Q: What does DFT (PBEsol) give for CoRuMo in P6_3/mmc (remark: doubtful: two programs disagree under PBEsol)?
A: The n at 589 nm is 5.167, the Im(ñ) at 589 nm is 5.164 and the Im(ñ) at 193 nm is 2.731.

Q: What does DFT (PBEsol) give for NbMoRu2Co2 in P-6m2 (1 + 1 superlattice) (remark: doubtful: two programs disagree under PBEsol)?
A: The n at 589 nm is 4.972, the Im(ñ) at 589 nm is 5.080 and the Im(ñ) at 193 nm is 2.873.